## reaction HCl* → Cl* + H* on Si-terminated tetragonal MoSi2(112) precovered with 3.2 Cl per nm², cell cross-section 1.24 nm^2
harmonic transition-state theory on rev-vdW-DF2 results
remark: this method missed its lab check on clean surfaces' barriers
log10 k_f(200 °C) in s⁻¹: 9.6
log10 k_f(300 °C) in s⁻¹: 10.1
log10 k_f(400 °C) in s⁻¹: 10.5
lg(k_rev/s⁻¹) at 300 °C, site-normalised, unit coverages: 0.9

## elementary step Al(CH3)2ClI* + * → Al(CH3)2I* + Cl* on θ-CuAl2(001) with Al termination
r²SCAN+rVV10//rev-vdW-DF2 results
remark: the same calculation in rev-vdW-DF2 missed its lab check; a lower path, on which other bonds change too, may exist
barrier height from the adsorbed reactant to the transition state: 0.67 eV